Computed values

Formula; Symmetry; Case; Functional; Result; observed
Ge2Sc5; P4/mmm; -; r2SCAN; "crystal density 4.04 g/cc; E_compound − E_competing phases 106 meV/atom; E_coh 4.58 eV per atom; density of states at the Fermi energy 0.57 per eV per atom"; -
GeScV; P4/nmm; -; r2SCAN; "crystal density 5.48 g/cc; E_compound − E_competing phases 13 meV/atom; E_coh 4.88 eV per atom; density of states at the Fermi energy 0.48 per eV per atom"; -
Cu2F8NaSc; C2/m; -; r2SCAN+U; "crystal density 3.83 g/cc; E_compound − E_competing phases 15 meV/atom"; -
B12OS; R3m; -; r2SCAN+rVV10; "crystal density 2.64 g/cc; E_compound − E_competing phases 57 meV/atom; E_coh 6.31 eV per atom"; -
CaSn(CO3)2; P21; -; r2SCAN; "crystal density 3.61 g/cc; E_compound − E_competing phases 106 meV/atom; E_coh 5.64 eV per atom"; -
Cu3In2Sb4; P4/mmm; -; r2SCAN+rVV10; "crystal density 7.55 g/cc; E_compound − E_competing phases 219 meV/atom; E_coh 3.08 eV per atom; density of states at the Fermi energy 0.45 per eV per atom"; -
GaO2Sr3; I4mm; -; r2SCAN; "crystal density 4.77 g/cc; E_compound − E_competing phases 74 meV/atom; E_coh 4.39 eV per atom; density of states at the Fermi energy 0.18 per eV per atom"; -
Cu3NbTe4; P-42m; -; r2SCAN+rVV10; "crystal density 6.26 g/cc; E_compound − E_competing phases 171 meV/atom; E_coh 3.80 eV per atom"; -
Mn4Ir2Pd4Si; I4mm; -; r2SCAN; "crystal density 10.99 g/cc; E_coh 4.79 eV per atom; density of states at the Fermi energy 0.482 per eV per atom"; -
ZrAs; Fm-3m; no spin; r2SCAN+rVV10; "crystal density 6.84 g/cc; E_coh 5.81 eV per atom; density of states at the Fermi energy 0.497 per eV per atom"; -
CuNi2CrO6; P21/m; -; r2SCAN+U; "crystal density 5.19 g/cc; E_compound − E_competing phases 54 meV/atom; density of states at the Fermi energy 0.09 per eV per atom"; -
WP2Se7; R-3m; -; r2SCAN+rVV10; "crystal density 5.91 g/cc; E_compound − E_competing phases 289 meV/atom; E_coh 3.37 eV per atom; density of states at the Fermi energy 0.37 per eV per atom"; -
Ba3P4Y2; Pnnm; -; r2SCAN; "crystal density 3.99 g/cc; E_compound − E_competing phases 126 meV/atom; E_coh 4.50 eV per atom"; -
CoF4Sn; P2/c; -; r2SCAN+U+rVV10; "crystal density 5.02 g/cc; E_compound − E_competing phases 85 meV/atom"; -
MgTe; R-3m; -; r2SCAN+rVV10; "crystal density 3.13 g/cc; E_compound − E_competing phases 357 meV/atom; E_coh 2.83 eV per atom"; "MgTe (phase not stated): cohesive energy 2.86 eV per atom (heats of formation); MgTe (wurtzite, P63mc): density 3.85 g/cm³"
Ba3O5P2Sc2Zn2; I4/mmm; -; r2SCAN; "crystal density 5.30 g/cc; E_coh 5.27 eV per atom"; -
Co4Sn5; P2/m; -; r2SCAN; "crystal density 6.36 g/cc; E_compound − E_competing phases 62 meV/atom; E_coh 3.85 eV per atom; density of states at the Fermi energy 0.38 per eV per atom"; -
CaO6Si2V; C2/c; -; r2SCAN+U; "crystal density 3.57 g/cc; E_compound − E_competing phases -10 meV/atom"; -
AlFeTi; Pnma; -; r2SCAN; "crystal density 4.96 g/cc; E_compound − E_competing phases 145 meV/atom; E_coh 4.53 eV per atom; density of states at the Fermi energy 0.58 per eV per atom"; -
BiIn; Pnnm; -; r2SCAN+rVV10; "crystal density 7.52 g/cc; E_coh 2.60 eV per atom; density of states at the Fermi energy 0.058 per eV per atom"; -
ScPtSi; Pnma; -; r2SCAN; "crystal density 8.95 g/cc; E_compound − E_competing phases -56 meV/atom; E_coh 6.06 eV per atom; density of states at the Fermi energy 0.36 per eV per atom"; -
Cu3PS4; Pmn21; -; r2SCAN; "crystal density 4.24 g/cc; E_compound − E_competing phases -64 meV/atom; E_coh 3.73 eV per atom"; -
CdGeNa2S4; Pmn21; -; r2SCAN+rVV10; "crystal density 3.01 g/cc; E_coh 3.40 eV per atom"; -
AuGaSiF6; P1; -; r2SCAN; "crystal density 4.83 g/cc; E_compound − E_competing phases 52 meV/atom; E_coh 4.50 eV per atom; density of states at the Fermi energy 0.07 per eV per atom"; -
AsGaO6Ti; Pna21; -; r2SCAN+rVV10; "crystal density 5.51 g/cc; E_compound − E_competing phases 18 meV/atom; E_coh 5.37 eV per atom"; -
AuBiO2; P21/m; -; r2SCAN; "crystal density 10.37 g/cc; E_coh 3.66 eV per atom"; -
cubic Hf3N4; -; NM calculation; r2SCAN; "crystal density 13.02 g/cc; E_coh 7.25 eV per atom"; Hf3N4 (cubic (c-Hf3N4), I-43d): density 13.06 g/cm³
CuF8W; P-1; -; r2SCAN+rVV10; "crystal density 4.74 g/cc; E_compound − E_competing phases 49 meV/atom; E_coh 4.50 eV per atom"; -
Na2PbTc; P-6m2; -; r2SCAN; "crystal density 5.83 g/cc; E_compound − E_competing phases 52 meV/atom; E_coh 2.94 eV per atom; density of states at the Fermi energy 0.48 per eV per atom"; -
O5Sn2Sr; Pbam; -; r2SCAN; "crystal density 6.02 g/cc; E_compound − E_competing phases 17 meV/atom; E_coh 5.05 eV per atom"; -
AsMg6; P-1; -; r2SCAN; "crystal density 2.28 g/cc; E_compound − E_competing phases 61 meV/atom; E_coh 2.10 eV per atom; density of states at the Fermi energy 0.29 per eV per atom"; -
Cu2Rb3Se8Ti3Tl; R-3m; -; r2SCAN; "crystal density 5.45 g/cc; E_compound − E_competing phases 133 meV/atom; E_coh 3.78 eV per atom; density of states at the Fermi energy 0.28 per eV per atom"; -